Computed values

crystal & space group & case & method & result \\
\hline
Cu5Sc & P6/mmm, No. 191 & - & r2SCAN & calculated band gap Eg 0.0 eV \\
ZnS & P3m1 & -1.5% biaxial strain in the (10-10) plane & r2SCAN & lowest q = 0 optical phonon frequency ν_opt (minus sign if imaginary) 32.91 cm-1 \\
AlPd2Y & P63/mmc, No. 194 & at a pressure of 9 GPa & OFR2 & atomic volume 17 Å³ per atom \\
VMo2CrO6 & R3 & at 6 GPa & PBEsol & atomic volume 9 Å³ per atom \\